{"compound": "ZrZnGa2", "space_group": "P4/mmm", "system": "at 1.5 GPa", "method": "DFT-HSE06", "density of states within about 0.2 eV of the Fermi level [states/eV per atom]": 0.217, "mean Fermi velocity [10⁵ m/s]": 9.793}
{"compound": "orthorhombic Zr3MgN", "space_group": "Pmmm", "system": "pressurized to 8 GPa", "method": "DFT-r2SCAN", "lattice constant a [Å]": 3.251, "lattice constant b [Å]": 4.354, "lattice constant c [Å]": 6.309, "density [g/cm³]": 5.802, "mean distance to the nearest neighbour [Å]": 2.391, "shortest distance from Zr to its first shell of neighbours [Å]": 2.177}
{"compound": "tetragonal GaCd2LiS4", "space_group": "I-42m", "method": "SCAN", "mean electron effective mass [m_e]": 0.23}
{"compound": "Zn3S2Se", "space_group": "I-4m2", "system": "-0.5% biaxial strain in the (100) plane", "method": "DFT-r2SCAN", "volume [Å³/atom]": 20}
{"compound": "rhombohedral PbBaTe2", "space_group": "R3m", "method": "DFT (LDA)", "volume [Å³/atom]": 36}
{"compound": "orthorhombic Pd8CuCo", "space_group": "Cmmm", "method": "DFT-r2SCAN", "longest distance from Pd to its first shell of neighbours [Å]": 2.791}
{"compound": "monoclinic Cd2BaCs2Se4", "space_group": "C2/m", "system": "+1.2% [100] uniaxial strain", "method": "BEEF-vdW", "energy relative to the unstrained cell [meV/atom]": 0.549, "uniaxial stress, positive in tension [GPa]": 0.405}
{"compound": "trigonal TiZrSe2Te2", "space_group": "P3m1", "method": "r²SCAN+D3(BJ)", "formation energy [eV/atom]": -1.2}
{"compound": "theta-Al2O3", "space_group": "C2/m", "method": "WC", "calculated band gap [eV]": 4.6, "measured": "band gap = 7.4 eV (θ)"}
{"compound": "orthorhombic Na2GeBr4", "space_group": "Cmmm", "method": "HISS", "calculated band gap [eV]": 3.9}
{"compound": "orthorhombic RhY2Ge", "space_group": "Amm2", "system": "at the lattice parameters of Y2AuGe", "method": "DFT-PBEsol", "remark": "without LO-TO splitting", "highest zone-center phonon frequency [cm-1]": 190}
{"compound": "SnSi3", "space_group": "Cm", "system": "-1.5% biaxial strain in the (001) plane", "method": "DFT-r2SCAN", "energy relative to the unstrained cell [meV/atom]": 5.378, "mean in-plane stress, positive in tension [GPa]": -2.504}
{"compound": "monoclinic Sn5GeSi3C", "space_group": "Cm", "system": "(001)-plane biaxial strain: -4.5%", "method": "PET-OMat-S (machine-learned potential)", "lowest optical phonon at the zone centre (negative if imaginary) [cm⁻¹]": 38.98}
{"compound": "1T-tin diselenide", "system": "pressurized to 2 GPa", "method": "HSE06+D3(BJ)", "calculated band gap [eV]": 1.1, "measured": "SnSe2 (CdI2 type (C6), P-3m1) at ambient pressure: band gap = 1.0 eV (indirect)"}
{"compound": "tetragonal InCuPt2", "space_group": "I4/mmm", "method": "LAK", "formation energy [eV/atom]": -0.5}
{"compound": "Ga2Al2N3Sb", "space_group": "Cm", "method": "DFT-r2SCAN", "density [g/cm³]": 4.861, "mean distance to the nearest neighbour [Å]": 1.983, "lattice constant a [Å]": 11.64, "lattice constant b [Å]": 3.287, "lattice constant c [Å]": 6.498, "β of the conventional cell [°]": 101.0}
{"compound": "trigonal Cd5CaAs4", "space_group": "P-3m1", "method": "PET-MAD-S 1.6 (machine-learned potential)", "formation energy [eV/atom]": -0.4}
{"compound": "Mg2Ag6B", "space_group": "Fm-3m", "method": "DFT-HSE06", "bulk modulus [GPa]": 85}
{"compound": "MnCo4Ga3", "space_group": "R-3m", "system": "-3.6% biaxial strain in the (0001) plane, other dimensions held", "method": "DFT-r2SCAN", "lowest optical phonon at the zone centre (negative if imaginary) [cm⁻¹]": 158.7}
{"compound": "WNi8", "space_group": "I4/mmm", "method": "PBEsol+DMFT", "largest lasting moment of a d shell in the paramagnet [μB]": 0.151, "largest instantaneous moment of a d shell [μB]": 1.036, "mass enhancement of the quasiparticles": 1.640}
{"compound": "cubic SnAuAg", "space_group": "F-43m", "method": "DFT-HSE06", "density of states within about 0.2 eV of the Fermi level [states/eV per atom]": 0.329, "mean Fermi velocity [10⁵ m/s]": 12.68, "shear modulus (Hill average) [GPa]": 7.79, "Young's modulus (Hill average) [GPa]": 22.63, "elastic constant C11 [GPa]": 84.42, "elastic constant C12 [GPa]": 74.61}
{"compound": "orthorhombic Ga3InSb2As2", "space_group": "Amm2", "method": "AM05", "formation energy [eV/atom]": -0.2}
{"compound": "monoclinic Ag2Y2TeSe3", "space_group": "Cm", "method": "WC", "mean electron effective mass [m_e]": 0.31}
{"compound": "RbPtO6I", "space_group": "P312", "system": "+1.6% biaxial strain in the (11-20) plane, other dimensions held", "method": "DFT-r2SCAN", "energy relative to the unstrained cell [meV/atom]": 3.390, "mean in-plane stress, positive in tension [GPa]": 1.980}